compound & symmetry & method & result \\
\hline
Ta16Ru7 & I4/mmm & r²SCAN & bulk modulus 242 GPa \\
copper(II) metaarsenite (CuAs$_{2}$O$_{4}$) & P4$_{2}$/mbc & a learned potential, on slabs that it relaxed and DFT didn't & ⟨γ⟩_Wulff (MLIP-relaxed slabs, not DFT-relaxed) 0.34 J/m^2; Wulff area fraction of the main facet family from slabs relaxed with a machine-learning potential but not with DFT 61 %; flatness of the Wulff polyhedron based on surface slabs relaxed only with a machine-learned force field 1; elongation of the equilibrium crystal shape from slabs relaxed with a machine-learned potential rather than DFT 2.75; sphericity Ψ of the Wulff construction from slabs optimized with a machine-learned interatomic potential and not with DFT 0.80 \\
Cs$_{6}$SbTe$_{5}$O$_{11}$F$_{7}$ & P-1 & derived from HSE06, and from the study of self-trapping (r2SCAN+rVV10, with the carrier's self-interaction removed), with any spin-orbit correction & calculated band gap (including any spin-orbit correction) minus the self-trapped hole level depth 2.37 eV \\
Ni$_{7}$Zr$_{4}$Si$_{8}$ & P-42m & GGA-PBEsol & crystal density 6.33 g/cc; signed distance to the hull of all other phases (positive above) 33 meV/atom; DOS at E$_{F}$ 0.53 per eV per atom \\